At the LAK on r²SCAN geometries level, an In atom (neighbours O at 1.99, 2.05, 2.10 and 2.14 Å; nearest metal In at 3.16 Å; 4.4 Å from the defect) at an O vacancy (charge +1; the missing O was bonded to 2 In and 2 Zn; nearest metals In at 2.2 Å, Zn at 2.4 Å, In at 2.5 Å, Zn at 2.6 Å and Ga at 3.7 Å) in low-density non-crystalline InGaZnO4 (mass density 5.24 g/cm³) (remark: not checked against measurements; a learned potential made the glass; the isotropic part lacks core polarization; this form is never the stable one in HSE06) shows an isotropic ¹¹⁵In hyperfine coupling of 68.6 MHz, a principal ¹¹⁵In hyperfine value (smallest in size) of 66.0 MHz, a principal ¹¹⁵In hyperfine value (middle in size) of 66.5 MHz and a principal ¹¹⁵In hyperfine value (largest in size) of 73.4 MHz.
According to r²SCAN, an In atom (neighbours O at 2.10, 2.11, 2.13, 2.19, 2.25 and 2.29 Å; nearest metal Ga at 3.07 Å; 4.93 Å from the defect) at an O vacancy (charge +1; the missing O was bonded to 1 In, 1 Ga and 1 Zn; nearest metals Ga at 1.9 Å, Zn at 2.5 Å, In at 2.6 Å, In at 3.1 Å and Ga at 3.4 Å) in amorphous In-Ga-Zn oxide (In:Ga:Zn = 3:2:1) (remark: not checked against measurements; a learned potential made the glass; it may ionize in a larger cell; this method's Ga and In couplings were 30 to 70% too small in two measured radicals; the isotropic part lacks core polarization; this form is never the stable one in HSE06) has an isotropic ¹¹⁵In hyperfine coupling of 75.8 MHz, a principal ¹¹⁵In hyperfine value (smallest in size) of 74.0 MHz, a principal ¹¹⁵In hyperfine value (middle in size) of 74.3 MHz and a principal ¹¹⁵In hyperfine value (largest in size) of 78.9 MHz.